Simulation summary

CdZn3S3Se (P3m1) was studied in PBEsol, where its calculated minimum direct energy gap equals 1.393 eV.
Cs₂RbI₃ (I4/mmm) was studied in PBEsol, where its calculated minimum direct energy gap equals 3.824 eV.
Within WC, ordered CdS₀.₅Se₀.₅ (R3m) (biaxially strained by +1% in the (0001) plane) is found to have a calculated minimum direct energy gap of 0.570 eV.
Within PBEsol, Sc₃YAl₂N₆ (Pmm2) is found to have a calculated minimum direct energy gap of 0.408 eV.
Ca₂AlTaO₆ (P4/mmm) (using the Pb₂AlTaO₆ cell parameters) was studied in LDA, where its calculated minimum direct energy gap equals 2.324 eV.
TaO₂H (P4/mmm) (using the TaO₂F cell parameters) was studied in r2SCAN, where its calculated minimum direct energy gap equals 2.069 eV.
Within GW (G0W0@PBE), HfPtSe₄ (P2/m) (+1.5% uniaxial deformation along [001]) is found to have a calculated minimum direct energy gap of 1.086 eV.
Within LDA, Sc₃AlO₆ (R3) is found to have a calculated minimum direct energy gap of 4.404 eV.
Within HSE06@PBE, ordered Cd₀.₅Zn₀.₅Te (P3m1) is found to have a calculated minimum direct energy gap of 1.611 eV.
cubic AlSb was studied in GW (G0W0@PBE), where its calculated minimum direct energy gap equals 2.228 eV. When it is measured, the smallest direct gap is 2.3 eV (zincblende, 0 K, at zone centre).
Within HSE06, ordered AlSb₀.₇₅As₀.₂₅ (Amm2) (biaxially strained by +0.8% in the (001) plane) is found to have a calculated minimum direct energy gap of 0.934 eV.
Within B3LYP, Mg5S3Se2 (R3m) is found to have a calculated minimum direct energy gap of 4.260 eV.
GeSi₂O₆ (C222) was studied in HSE06@PBE, where its calculated minimum direct energy gap equals 6.430 eV.
ordered Na₁.₅Li₀.₅ZnS₂ (Imm2) (at a pressure of 20 GPa) was studied in HSE06@PBE, where its calculated minimum direct energy gap equals 3.126 eV.
Within GW (G0W0@PBE), ordered In₀.₅Al₀.₅P (P3m1) (biaxially strained by -1% in the (112̄0) plane) is found to have a calculated minimum direct energy gap of 2.335 eV. Experimentally, In0.5Al0.5P (alloy, F-43m) has a smallest direct gap of 2.61 eV (film, 6e+17 carriers per cm³, p-type cladding layer in laser structure, photoreflectance).
Within GW (G0W0@PBE), sinoite (Si₂N₂O) is found to have a calculated minimum direct energy gap of 6.960 eV.
RbLuS₂ (R3̄m) (using the CsLuS₂ cell parameters) was studied in PBE, where its calculated minimum direct energy gap equals 2.583 eV.
Within r2SCAN, PbSiF6 (R-3) (+1% biaxial strain in the (10-10) plane) is found to have a calculated minimum direct energy gap of 6.416 eV.
Li₃OBr (Pm3̄m) (using the Li₃OCl cell parameters) was studied in GW (G0W0@PBE), where its calculated minimum direct energy gap equals 6.471 eV.
ordered Ga₀.₅Al₀.₅N (P3m1) (biaxially strained by +1% in the (0001) plane) was studied in GW (G0W0@PBE), where its calculated minimum direct energy gap equals 4.223 eV.
Within PBE, La₅YO₉ (P3m1) is found to have a calculated minimum direct energy gap of 3.887 eV.
Ga₅AlN₆ (P3m1) (biaxially strained by -1.2% in the (101̄0) plane) was studied in HSE06@PBE, where its calculated minimum direct energy gap equals 3.309 eV.
Within mBJ, TiFeO₃ (R3c) (biaxially strained by +1% in the (0001) plane) is found to have a calculated minimum direct energy gap of 1.345 eV.
CO₂ (P3₁21) (at a pressure of 5 GPa) was studied in PBE, where its calculated minimum direct energy gap equals 6.405 eV.